Simulation summary

* CuI2P2Ru2 (F-43m, cubic), uniaxial [111] strain of +0.5%: PBEsol average DOS within approximately ±0.4 eV of the Fermi level 0.443 states/eV per atom
* Al6La (P4/nbm, tetragonal): PBE average DOS within approximately ±0.4 eV of the Fermi level 0.301 states/eV per atom
* Al7CCl12 (R-3, rhombohedral), with the lattice vectors of Ga7CCl12: PBE (remark: doubtful) average DOS within approximately ±0.4 eV of the Fermi level 0.188 states/eV per atom
* cobalt pentlandite (Co9S8): WC average DOS within approximately ±0.4 eV of the Fermi level 0.414 states/eV per atom
* Pd2Si (Pnnm), at 5 GPa: PBEsol average DOS within approximately ±0.4 eV of the Fermi level 0.425 states/eV per atom
* CN2Zr3 (C2/m, monoclinic), uniaxial [100] strain of +1%: PBE average DOS within approximately ±0.4 eV of the Fermi level 0.297 states/eV per atom, E_strain 1.438 meV atom⁻¹, tension-positive uniaxial stress 3.745 GPa
* θ-iron carbide, uniaxial [001] strain of +1%: RPBE average DOS within approximately ±0.4 eV of the Fermi level 0.824 states/eV per atom, spin polarization around the Fermi energy -26.71 %, maximum local spin moment 2.027 μB
* TiZn2 Laves phase: TPSS (remark: doubtful) average DOS within approximately ±0.4 eV of the Fermi level 1.089 states/eV per atom
* CoNiSi4 (P4/nmm): PBE average DOS within approximately ±0.4 eV of the Fermi level 0.215 states/eV per atom
* ruthenium dioxide (Pa-3, cubic): PBEsol average DOS within approximately ±0.4 eV of the Fermi level 0.488 states/eV per atom, modulus of rigidity (Hill average) 162.4 GPa, Hill Young's modulus EH 415.6 GPa, elastic modulus C11 505.4 GPa, elastic modulus C12 218.3 GPa, elastic modulus C44 176.4 GPa [experimental value: C44 = 144 GPa (cubic Pa-3, Brillouin scattering)]
* Y4PdGe8 (Pmm2), at 5 GPa: MS2 average DOS within approximately ±0.4 eV of the Fermi level 0.353 states/eV per atom
* ordered Ta0.625Nb0.375C (R3m, rhombohedral), uniaxial [0001] strain of -0.75%: PBE average DOS within approximately ±0.4 eV of the Fermi level 0.340 states/eV per atom, E_strain 0.886 meV atom⁻¹, tension-positive uniaxial stress -3.332 GPa
* Ag6TeSe5 (P3m1), -0.75% uniaxial strain along [0001]: PBEsol average DOS within approximately ±0.4 eV of the Fermi level 0.338 states/eV per atom, E_strain 0.322 meV atom⁻¹, tension-positive uniaxial stress -0.512 GPa
* ZrTi6N7 (C2/m), -0.8% biaxial strain in the (001) plane: PBEsol average DOS within approximately ±0.4 eV of the Fermi level 0.389 states/eV per atom, E_strain 2.323 meV atom⁻¹, average in-plane stress (σxx + σyy)/2 (tensile > 0) -4.737 GPa
* Ga4Ti5 (P63/mcm, hexagonal), (0001) plane strained biaxially by -0.8%: r2SCAN average DOS within approximately ±0.4 eV of the Fermi level 0.976 states/eV per atom, E_strain 1.778 meV atom⁻¹, average in-plane stress (σxx + σyy)/2 (tensile > 0) -2.382 GPa
* Ge5Sn7 (Cm, monoclinic): PBEsol average DOS within approximately ±0.4 eV of the Fermi level 0.154 states/eV per atom
* ordered Nb0.75Ta0.25Co3 (R-3m, rhombohedral): LDA average DOS within approximately ±0.4 eV of the Fermi level 1.037 states/eV per atom
* Mo3ReS8 (Pmm2, orthorhombic): GFN1-xTB (tight binding) (remark: doubtful: it relaxed to a cell whose proportions differ from the given one's by over 8%) average DOS within approximately ±0.4 eV of the Fermi level 0.229 states/eV per atom
* CuRh (P-6m2, hexagonal): LDA average DOS within approximately ±0.4 eV of the Fermi level 1.270 states/eV per atom, maximum local spin moment 0.000 μB
* VTi3Si8 (Pmm2), on the lattice of HfTi3Si8: PBEsol average DOS within approximately ±0.4 eV of the Fermi level 0.417 states/eV per atom
* face-centered cubic lithium: r2SCAN average DOS within approximately ±0.4 eV of the Fermi level 0.436 states/eV per atom
* MoSTe (P3m1), +1% biaxial strain in the (0001) plane, other dimensions held: LDA average DOS within approximately ±0.4 eV of the Fermi level 0.113 states/eV per atom
* FeMnNi9Pt (Amm2, orthorhombic), uniaxial [100] strain of +3%: PBEsol average DOS within approximately ±0.4 eV of the Fermi level 1.137 states/eV per atom, spin polarization around the Fermi energy -40.61 %, maximum local spin moment 3.152 μB, E_strain 4.908 meV atom⁻¹
* ordered NbWSe2.5Te1.5 (P3m1, trigonal), (0001) plane strained biaxially by -0.5%: PBEsol (remark: doubtful) average DOS within approximately ±0.4 eV of the Fermi level 0.425 states/eV per atom